Calculated properties

crystal  symmetry  method  result
AgLaSrSe2S  Cmcm, No. 63  r2SCAN+rVV10  d_NN(Ag–S) 2.59 Å; d_NN(Ag–Se) 2.62 Å; d_NN(La–S) 2.93 Å; d_NN(Sr–S) 3.02 Å
CdLi2GeS4  Pmn21, No. 31  r2SCAN with spin–orbit coupling  valence-band spin splitting Δ_v 0.00 meV; coefficient α of the SOC-induced valence-band spin splitting 0.05 eV Å; conduction-band spin splitting Δ_c 0.00 meV
Au12Ag5Ba2  R-3m, No. 166  r²SCAN  bare plasma frequency ω_pl 4.36 eV; rms Fermi velocity ⟨v_F²⟩^(1/2) 7.53 ×10⁵ m/s; electrical resistivity times electron MFP 21.0 ×10⁻¹⁶ Ω m²; lowest Drude plasma frequency 3.73 eV; maximum Drude plasma frequency 5.40 eV; resistivity × MFP along the best axis 14.6 ×10⁻¹⁶ Ω m²
ordered Hf0.5Zr0.5Co2  F-43m, No. 216  r²SCAN  elastic stiffness constant C11 264 GPa; elastic stiffness constant C12 130 GPa; elastic stiffness constant C44 96.1 GPa